a-SiO2 with 4.1 surface OH sites per nm², band of the Si-O stretch of OH bonded to Si (mixed with the antisymmetric Si-O stretch of O bonded to two Si; the lower in wavenumber of 2 such; 2 modes per cell) at the reacting site after the step O-H* + O-SiMe2(NMe2)* → (O)2SiMe2* + HNMe2 (earlier: SiMe2(NMe2)2 binds at O-H and loses NMe2 as HNMe2), cell area 1.5 nm²; rev-vdW-DF2 (remark: such values missed their lab check in r2SCAN+rVV10; one small patch, and a learned potential made the glass; the product may have lower forms); harmonic freq. (intensity-weighted avg.) 954 cm^-1